Simulation summary

adsorbate-free Ta(110), surface Ta atom (bonded to 2 H and 10 Ta; level with the adsorbate-free surface's top heavy atom; one of 2 alike) beside reacted AsH3 (split into As (on Ta) and 3 × H (on Ta)), at a coverage of 0.81/nm²
functional: r2SCAN ΔSCF on r2SCAN+rVV10 geometries
remark: its lab check passed, but had no case like this; other products may be lower
binding energy of the Ta 4f7/2 photoemission line (zero at the Fermi level, calibrated using one measured line): 22.03 eV
ΔBE(Ta 4f7/2) vs. the substrate peak: 0.47 eV
Ta 4f7/2 XPS shift due to initial-state effects, measured from the substrate's own peak: 0.54 eV
Ta 4f7/2 core-level shift from the substrate line (final-state part only): -0.07 eV

clean c-TaN(100) with a distorted structure, surface Ta atom (bonded to 5 N, and to N of the adsorbate; 0.6 Å below the adsorbate-free surface's top heavy atom; one of 2 alike) beside intact adsorbed N2H4, at a coverage of 0.65/nm²
functional: r2SCAN ΔSCF on r2SCAN+rVV10 geometries
remark: its lab check passed, but had no case like this; the thin slab distorts; the surface is metastable, as it has a lower form; the slab is probably too thin, so it may be 0.4 eV off; its calibration, in a metal, may not carry over
binding energy of the Ta 4f7/2 photoemission line (zero at the Fermi level, calibrated using one measured line): 23.78 eV